PBE0-D3(BJ)/SMD//B3LYP-D4 gives the Si(NH2)2F-NHSiH3 + H3O⁺ acid hydrolysis reaction in water (Si–N cleavage, silicon nitride cluster model) (2 additional explicit water molecules, 1 M etchant, associative mechanism) (remark: this method missed its lab check) a Gibbs energy of the reactant complex relative to the separated reactants (25 °C) of -18.6 kJ/mol, a Gibbs energy of the first transition state relative to the separated reactants (Si-O forms, 25 °C) of -4.8 kJ/mol, a Gibbs energy of the first intermediate relative to the separated reactants (adduct, 25 °C) of -24.0 kJ/mol, a Gibbs energy of the second transition state relative to the separated reactants (3 H transfers, 25 °C) of -19.6 kJ/mol, a Gibbs energy of the second intermediate relative to the separated reactants (adduct, 25 °C) of -81.4 kJ/mol and a Gibbs energy of the third transition state relative to the separated reactants (Si-O forms, 25 °C) of -53.1 kJ/mol.

LC-ωPBE-D3(BJ)/SMD//B3LYP-D4 gives the aqueous cleavage of the Si-O bond of Si(CH2SiH3)(OH)2-OSiH3 (a cluster model of a low-k film or a silane's monolayer) by water (model with 3 extra explicit waters, reacting associatively in pure water) (remark: this method missed its lab check) a Gibbs energy of the reactant complex relative to the separated reactants (25 °C) of 14.3 kJ/mol, a Gibbs energy of the intermediate relative to the separated reactants (adduct, 25 °C) of 102.1 kJ/mol and a Gibbs energy of the product complex relative to the separated reactants (25 °C) of 29.5 kJ/mol.

DLPNO-CCSD(T)/CBS//B3LYP-D4 plus ωB97M-V/SMD solvation predicts that the aqueous SiHF2-GeH3 + OH⁻ reaction (Si–Ge cleavage, SiGe cluster model) (3 additional explicit water molecules, 1 M etchant, associative mechanism) (remark: this method missed its lab check) has a Gibbs energy of the reactant complex relative to the separated reactants (25 °C) of 37.7 kJ/mol, a Gibbs energy of the first intermediate relative to the separated reactants (adduct, 25 °C) of -51.3 kJ/mol, a Gibbs energy of the second transition state relative to the separated reactants (Si-Ge breaks, 25 °C) of -28.0 kJ/mol, a Gibbs energy of the second intermediate relative to the separated reactants (with the bond broken and a new group on the center, 25 °C) of -47.6 kJ/mol, a Gibbs energy of the third transition state relative to the separated reactants (H transfer, 25 °C) of -47.6 kJ/mol and a Gibbs energy of the product complex relative to the separated reactants (25 °C) of -154.0 kJ/mol.

ωB97M-V/C-PCM//B3LYP-D4 predicts that the aqueous cleavage of the Ga-N bond of Ga(OH)2(H2O)-NHGa(OH)2(H2O) (a cluster model of GaN) by oxalic acid (1 M etchant, 3 more waters treated explicitly, bond from the metal to the incoming group forms first) (remark: this method missed its lab check; includes the metal's uptake of water; the metal may hold too few waters; forms with a further bridge, which can be much lower, were left out) has a Gibbs energy of the reactant complex relative to the separated reactants (25 °C) of 4.2 kJ/mol, a Gibbs energy of the first intermediate relative to the separated reactants (with the bond whole and a new group other than water on the metal, 25 °C) of -10.7 kJ/mol, a Gibbs energy of the second transition state relative to the separated reactants (Ga-O forms, 25 °C) of 1.2 kJ/mol, a Gibbs energy of the second intermediate relative to the separated reactants (with the bond whole and a new group other than water on the metal, 25 °C) of -58.2 kJ/mol and a Gibbs energy of the product complex relative to the separated reactants (25 °C) of -95.5 kJ/mol.

ωB97M-V/C-PCM//B3LYP-D4 predicts that F⁻-assisted hydrolysis of the Si–Ge bond in Si(GeH3)(OH)2-GeH3 (SiGe cluster model) in aqueous solution (reactants plus 3 explicit H2O, etchant conc. 1 M, direct non-adduct route) (remark: this method missed its lab check) has a Gibbs energy of the reactant complex relative to the separated reactants (25 °C) of 10.1 kJ/mol, a Gibbs energy of the first transition state relative to the separated reactants (Si-O forms, Si-Ge breaks and H transfer, 25 °C) of 50.8 kJ/mol, a Gibbs energy of the intermediate relative to the separated reactants (with the bond broken and a new group on the center, 25 °C) of 21.5 kJ/mol, a Gibbs energy of the second transition state relative to the separated reactants (H transfer, 25 °C) of 22.7 kJ/mol and a Gibbs energy of the product complex relative to the separated reactants (25 °C) of -92.0 kJ/mol.

ωB97M-V/C-PCM//B3LYP-D4 gives Si-O bond breaking by liquid water in a cluster model of HSQ (SiH2(OSiH3)-OSiH3) (model with 3 extra explicit waters, reacting associatively in pure water) (remark: this method missed its lab check) a Gibbs energy of the reactant complex relative to the separated reactants (25 °C) of 32.7 kJ/mol, a Gibbs energy of the first intermediate relative to the separated reactants (adduct, 25 °C) of 47.7 kJ/mol, a Gibbs energy of the second transition state relative to the separated reactants (H transfer, 25 °C) of 82.5 kJ/mol, a Gibbs energy of the second intermediate relative to the separated reactants (adduct, 25 °C) of 83.5 kJ/mol and a Gibbs energy of the product complex relative to the separated reactants (25 °C) of 33.3 kJ/mol.

r2SCAN-D4/SMD//B3LYP-D4 predicts that the aqueous Si(OSiH3)(OH)2-OSiH3 + HCl reaction (Si–O cleavage, SiO2 cluster model) (reactants plus 3 explicit H2O, preformed etchant complex conc. 1 M, associative mechanism) (remark: this method missed its lab check) has a Gibbs energy of the reactant complex relative to the separated reactants (25 °C) of 10.9 kJ/mol, a Gibbs energy of the intermediate relative to the separated reactants (adduct, 25 °C) of 87.7 kJ/mol, a Gibbs energy of the second transition state relative to the separated reactants (Si-O breaks, 25 °C) of 94.5 kJ/mol and a Gibbs energy of the product complex relative to the separated reactants (25 °C) of 64.3 kJ/mol.

r2SCAN-D4/SMD//B3LYP-D4 predicts that the aqueous oxidation of the Si-H bond of Si(SiH3)2(OH)-H (a cluster model of silicon) by HO2⁻ (3 further explicit waters, etchant at 1 mol/L, multistep oxidation) (remark: this method missed its lab check) has a Gibbs energy of the reactant complex relative to the separated reactants (25 °C) of -18.5 kJ/mol, a Gibbs energy of the first transition state relative to the separated reactants (Si-O forms, 25 °C) of 13.3 kJ/mol, a Gibbs energy of the intermediate relative to the separated reactants (adduct, 25 °C) of 3.7 kJ/mol, a Gibbs energy of the second transition state relative to the separated reactants (H-O forms, Si-H breaks, O-O breaks and H transfer, 25 °C) of 6.5 kJ/mol and a Gibbs energy of the product complex relative to the separated reactants (25 °C) of -446.2 kJ/mol.

r2SCAN-D4/SMD//B3LYP-D4 gives Si–Cl bond cleavage in Si(OH)3-Cl by H2O in aqueous solution (model with 3 extra explicit waters, reacting associatively in pure water) (remark: this method missed its lab check) a Gibbs energy of the reactant complex relative to the separated reactants (25 °C) of 0.4 kJ/mol, a Gibbs energy of the first transition state relative to the separated reactants (Si-O forms, 25 °C) of 38.2 kJ/mol, a Gibbs energy of the intermediate relative to the separated reactants (adduct, 25 °C) of 13.1 kJ/mol, a Gibbs energy of the second transition state relative to the separated reactants (Si-Cl breaks, 25 °C) of 13.8 kJ/mol and a Gibbs energy of the product complex relative to the separated reactants (25 °C) of -32.6 kJ/mol.

ωB97M-V/C-PCM//B3LYP-D4 gives the Ge(SiH3)2(OH)-GeH3 + HF reaction in water (Ge-Ge cleavage, SiGe cluster model) (reactants plus 3 explicit H2O, etchant conc. 1 M, direct non-adduct route) (remark: this method missed its lab check) a Gibbs energy of the reactant complex relative to the separated reactants (25 °C) of 22.6 kJ/mol, a Gibbs energy of the transition state relative to the separated reactants (Ge-F forms, Ge-Ge breaks and 4 H transfers, 25 °C) of 144.3 kJ/mol and a Gibbs energy of the product complex relative to the separated reactants (25 °C) of 11.6 kJ/mol.

ωB97M-V/SMD//B3LYP-D4 predicts that the aqueous-phase peroxyacetic acid oxidation of the Ge-H bond in a GeH(SiH3)(OH)-H cluster representing SiGe (single-step oxidation in 1 M etchant, 3 extra water molecules treated explicitly) (remark: this method missed its lab check) has a Gibbs energy of the reactant complex relative to the separated reactants (25 °C) of 21.5 kJ/mol and a Gibbs energy of the product complex relative to the separated reactants (25 °C) of -367.1 kJ/mol.

DLPNO-CCSD(T)/CBS//B3LYP-D4 plus ωB97M-V/SMD solvation gives the aqueous cleavage of the Ge-Si bond of GeH2(SiH3)-SiH3 (a cluster model of SiGe) by OH⁻ (3 further explicit waters, etchant at 1 mol/L, direct path with no adduct) (remark: this method missed its lab check) a Gibbs energy of the reactant complex relative to the separated reactants (25 °C) of 35.9 kJ/mol, a Gibbs energy of the intermediate relative to the separated reactants (with the bond broken and a new group on the center, 25 °C) of 114.2 kJ/mol, a Gibbs energy of the second transition state relative to the separated reactants (H transfer, 25 °C) of 126.5 kJ/mol and a Gibbs energy of the product complex relative to the separated reactants (25 °C) of 31.9 kJ/mol.

r2SCAN-D4/SMD//B3LYP-D4 gives the aqueous cleavage of the In-O bond of In(OH)2(H2O)-OSn(OH)3 (a cluster model of an oxide of In, Ga, Zn or Sn, such as IGZO or ITO) by OH⁻ (hydrolytic pathway, 1 M etchant, 3 added explicit waters) (remark: this method missed its lab check; includes the metal's uptake of water; the metal may hold too few waters; forms with a further bridge, which can be much lower, were left out) a Gibbs energy of the reactant complex relative to the separated reactants (25 °C) of -134.2 kJ/mol, a Gibbs energy of the transition state relative to the separated reactants (In-O breaks, 25 °C) of -92.4 kJ/mol and a Gibbs energy of the product complex relative to the separated reactants (25 °C) of -101.1 kJ/mol.

ωB97M-V/C-PCM//B3LYP-D4 predicts that Ge–Ge bond scission in GeH(SiH3)2-GeH3 (SiGe cluster model) by aqueous F⁻ (reactants plus 3 explicit H2O, etchant conc. 1 M, direct non-adduct route) (remark: this method missed its lab check) has a Gibbs energy of the reactant complex relative to the separated reactants (25 °C) of 47.6 kJ/mol, a Gibbs energy of the first transition state relative to the separated reactants (Ge-F forms, Ge-O forms and Ge-Ge breaks, 25 °C) of 149.5 kJ/mol, a Gibbs energy of the intermediate relative to the separated reactants (with the bond broken and a new group on the center, 25 °C) of 137.2 kJ/mol, a Gibbs energy of the second transition state relative to the separated reactants (H transfer, 25 °C) of 156.5 kJ/mol and a Gibbs energy of the product complex relative to the separated reactants (25 °C) of 77.1 kJ/mol.

ωB97M-V/SMD//B3LYP-D4 predicts that the aqueous cleavage of the In-O bond of In(OH)2(H2O)-OZn(OH)(H2O)2 (a cluster model of an oxide of In, Ga, Zn or Sn, such as IGZO or ITO) by HCl (3 more waters included explicitly, 1 mol dm⁻³ etchant with its components already associated, metal first takes up the new ligand) (remark: this method missed its lab check; includes the metal's uptake of water; the metal may hold too few waters; forms with a further bridge, which can be much lower, were left out) has a Gibbs energy of the reactant complex relative to the separated reactants (25 °C) of -63.4 kJ/mol, a Gibbs energy of the first transition state relative to the separated reactants (In-Cl forms, 25 °C) of -47.5 kJ/mol, a Gibbs energy of the first intermediate relative to the separated reactants (with the bond whole and a new group other than water on the metal, 25 °C) of -77.2 kJ/mol, a Gibbs energy of the second transition state relative to the separated reactants (H transfer, 25 °C) of -51.0 kJ/mol, a Gibbs energy of the second intermediate relative to the separated reactants (with the bond whole and a new group other than water on the metal, 25 °C) of -54.1 kJ/mol and a Gibbs energy of the third transition state relative to the separated reactants (In-O breaks, 25 °C) of -47.4 kJ/mol.

r2SCAN-D4/SMD//B3LYP-D4 gives F⁻-induced Si–C bond rupture in Si(OH)3-CH(SiH3)2 (a molecular model of SiC or SiCO) in aqueous media (3 additional explicit water molecules, 1 M etchant, associative mechanism) (remark: this method missed its lab check) a Gibbs energy of the reactant complex relative to the separated reactants (25 °C) of 1.7 kJ/mol, a Gibbs energy of the first transition state relative to the separated reactants (Si-F forms, 25 °C) of 40.9 kJ/mol, a Gibbs energy of the intermediate relative to the separated reactants (adduct, 25 °C) of 29.3 kJ/mol, a Gibbs energy of the second transition state relative to the separated reactants (Si-C breaks and H transfer, 25 °C) of 96.7 kJ/mol and a Gibbs energy of the product complex relative to the separated reactants (25 °C) of -59.8 kJ/mol.

ωB97M-V/C-PCM//B3LYP-D4 gives neutral hydrolysis of the Si–O bond in Si(OH)3-OPO(OH)2 (a cluster model of phosphosilicate glass) in aqueous solution (model with 3 extra explicit waters, reacting associatively in pure water) (remark: this method missed its lab check) a Gibbs energy of the reactant complex relative to the separated reactants (25 °C) of -16.5 kJ/mol, a Gibbs energy of the first intermediate relative to the separated reactants (adduct, 25 °C) of 23.5 kJ/mol, a Gibbs energy of the second transition state relative to the separated reactants (H transfer, 25 °C) of 34.1 kJ/mol, a Gibbs energy of the second intermediate relative to the separated reactants (adduct, 25 °C) of 18.1 kJ/mol, a Gibbs energy of the third transition state relative to the separated reactants (Si-O breaks, 25 °C) of 18.5 kJ/mol and a Gibbs energy of the product complex relative to the separated reactants (25 °C) of -12.9 kJ/mol.

PBE0-D3(BJ)/SMD//B3LYP-D4 predicts that splitting of Si(CH3)3–OSiH3 (a cluster mimicking low-k organosilica) at the Si–O bond by NH2O⁻ under aqueous conditions (3 additional explicit water molecules, 1 M etchant, associative mechanism) (remark: this method missed its lab check) has a Gibbs energy of the reactant complex relative to the separated reactants (25 °C) of 32.2 kJ/mol, a Gibbs energy of the first transition state relative to the separated reactants (Si-O forms, 25 °C) of 53.3 kJ/mol, a Gibbs energy of the intermediate relative to the separated reactants (adduct, 25 °C) of 49.7 kJ/mol, a Gibbs energy of the second transition state relative to the separated reactants (Si-O breaks, 25 °C) of 65.1 kJ/mol and a Gibbs energy of the product complex relative to the separated reactants (25 °C) of 12.0 kJ/mol.

r2SCAN-D4/SMD//B3LYP-D4 predicts that Ge-H bond cleavage in Ge(SiH3)F2-H (a cluster model of SiGe) by F⁻ in aqueous solution (3 additional explicit water molecules, 1 M etchant, associative mechanism) (remark: this method missed its lab check) has a Gibbs energy of the reactant complex relative to the separated reactants (25 °C) of 31.8 kJ/mol, a Gibbs energy of the intermediate relative to the separated reactants (adduct, 25 °C) of 2.1 kJ/mol, a Gibbs energy of the second transition state relative to the separated reactants (Ge-O forms, Ge-H breaks and 3 H transfers, 25 °C) of 105.0 kJ/mol and a Gibbs energy of the product complex relative to the separated reactants (25 °C) of -36.1 kJ/mol.

r2SCAN-D4/SMD//B3LYP-D4 gives F⁻-induced Si–C bond rupture in Si(OH)3-C(SiH3)3 (a molecular model of SiC or SiCO) in aqueous media (3 additional explicit water molecules, 1 M etchant, associative mechanism) (remark: this method missed its lab check) a Gibbs energy of the reactant complex relative to the separated reactants (25 °C) of -3.8 kJ/mol, a Gibbs energy of the first transition state relative to the separated reactants (Si-F forms, 25 °C) of 45.0 kJ/mol, a Gibbs energy of the intermediate relative to the separated reactants (adduct, 25 °C) of 36.4 kJ/mol, a Gibbs energy of the second transition state relative to the separated reactants (Si-C breaks and H transfer, 25 °C) of 66.6 kJ/mol and a Gibbs energy of the product complex relative to the separated reactants (25 °C) of -55.6 kJ/mol.

ωB97M-V/C-PCM//B3LYP-D4 predicts that the aqueous oxidation of the Si-Si bond of Si(OH)F-Si on an edge of a ten-atom cage cut from silicon and capped with H, as on a (100) face (a cluster model of silicon) by peracetic acid (3 more waters included explicitly, 1 mol dm⁻³ etchant, oxidation proceeds stepwise) (remark: this method missed its lab check) has a Gibbs energy of the reactant complex relative to the separated reactants (25 °C) of 22.0 kJ/mol, a Gibbs energy of the first transition state relative to the separated reactants (Si-O forms and H transfer, 25 °C) of 50.3 kJ/mol, a Gibbs energy of the intermediate relative to the separated reactants (adduct, 25 °C) of 54.0 kJ/mol, a Gibbs energy of the second transition state relative to the separated reactants (Si-O forms, Si-Si breaks, O-O breaks and H transfer, 25 °C) of 88.3 kJ/mol and a Gibbs energy of the product complex relative to the separated reactants (25 °C) of -504.4 kJ/mol.

PBE0-D3(BJ)/SMD//B3LYP-D4 gives Ge–Si oxidation by HO2⁻(aq) in SiGe modeled as the Ge(SiH3)3-SiH3 cluster (3 more waters included explicitly, 1 mol dm⁻³ etchant, oxidation proceeds stepwise) (remark: this method missed its lab check) a Gibbs energy of the reactant complex relative to the separated reactants (25 °C) of 28.6 kJ/mol, a Gibbs energy of the first intermediate relative to the separated reactants (with the bond whole, 25 °C) of 5.6 kJ/mol, a Gibbs energy of the second intermediate relative to the separated reactants (with the bond broken and nothing in its place, 25 °C) of 6.4 kJ/mol, a Gibbs energy of the third transition state relative to the separated reactants (Ge-O forms and O-O breaks, 25 °C) of 33.7 kJ/mol and a Gibbs energy of the product complex relative to the separated reactants (25 °C) of -379.3 kJ/mol.

PBE0-D3(BJ)/SMD//B3LYP-D4 predicts that the aqueous cleavage of the Si-O bond of Si(OH)2F-OSi(OH)3 (a cluster model of SiO2) by acetic acid (3 further explicit waters, etchant at 1 mol/L, associative path) (remark: this method missed its lab check) has a Gibbs energy of the reactant complex relative to the separated reactants (25 °C) of -1.9 kJ/mol, a Gibbs energy of the first transition state relative to the separated reactants (Si-O forms, 25 °C) of 40.0 kJ/mol, a Gibbs energy of the first intermediate relative to the separated reactants (adduct, 25 °C) of 36.0 kJ/mol, a Gibbs energy of the second transition state relative to the separated reactants (H transfer, 25 °C) of 68.2 kJ/mol, a Gibbs energy of the second intermediate relative to the separated reactants (adduct, 25 °C) of 69.0 kJ/mol and a Gibbs energy of the third transition state relative to the separated reactants (Si-O breaks, 25 °C) of 75.6 kJ/mol.

PBE0-D3(BJ)/SMD//B3LYP-D4 predicts that the wet-etch step in which aqueous OH⁻ breaks the Si-H bond of the silicon model cluster SiH(SiH3)2-H (6 additional explicit water molecules, 1 M etchant, associative mechanism) (remark: this method missed its lab check) has a Gibbs energy of the reactant complex relative to the separated reactants (25 °C) of 25.4 kJ/mol, a Gibbs energy of the first transition state relative to the separated reactants (Si-O forms, 25 °C) of 53.1 kJ/mol, a Gibbs energy of the intermediate relative to the separated reactants (adduct, 25 °C) of 36.8 kJ/mol, a Gibbs energy of the second transition state relative to the separated reactants (Si-H breaks and H transfer, 25 °C) of 63.5 kJ/mol and a Gibbs energy of the product complex relative to the separated reactants (25 °C) of -47.9 kJ/mol.